First-principles data

[LDA] cubic TaC: density of states within about 0.2 eV of the Fermi level = 0.317 states/eV per atom, mean Fermi velocity = 9.475 10⁵ m/s
[GGA-PBEsol] V3Ge in #223, keeping the Cr3Ge lattice: density of states within about 0.2 eV of the Fermi level = 1.426 states/eV per atom, largest spin moment on one atom = 0.000 μB
[RPBE+D3] LiCu2H6 in #150, keeping the LiAg2H6 lattice: density of states within about 0.2 eV of the Fermi level = 0.119 states/eV per atom
[GGA-PBE] TaNbC2 in #166: density of states within about 0.2 eV of the Fermi level = 0.346 states/eV per atom, mean Fermi velocity = 7.319 10⁵ m/s
[PBE+D3(BJ)] MoVS4 in #187, (0001) in-plane biaxial strain of -2.4%: density of states within about 0.2 eV of the Fermi level = 0.356 states/eV per atom, spin polarisation near the Fermi level = -20.06 %, largest spin moment on one atom = 0.487 μB, energy relative to the unstrained cell = 16.07 meV/atom, mean in-plane stress, positive in tension = -6.521 GPa
[r²SCAN] NiHgF3 in Pm-3m: density of states within about 0.2 eV of the Fermi level = 0.347 states/eV per atom, spin polarisation near the Fermi level = 45.10 %, largest spin moment on one atom = 1.802 μB
[GGA-PBEsol] Ir4ZnAlB4 in C2/m: density of states within about 0.2 eV of the Fermi level = 0.212 states/eV per atom
[GGA-PBE] Si3CGe2 in I-4m2 (remark: doubtful): density of states within about 0.2 eV of the Fermi level = 0.076 states/eV per atom
[revPBE] SrSi2 in P6/mmm: density of states within about 0.2 eV of the Fermi level = 0.580 states/eV per atom, mean Fermi velocity = 6.145 10⁵ m/s
[LAK] GeCSi6 in R3: density of states within about 0.2 eV of the Fermi level = 0.078 states/eV per atom
[GGA-PBEsol] TiTaAl6 in #12, (001) in-plane biaxial strain of -1%: density of states within about 0.2 eV of the Fermi level = 0.315 states/eV per atom, energy relative to the unstrained cell = 2.663 meV/atom, mean in-plane stress, positive in tension = -2.707 GPa
[LDA] RhPtAl2 in #123: density of states within about 0.2 eV of the Fermi level = 0.412 states/eV per atom, mean Fermi velocity = 6.035 10⁵ m/s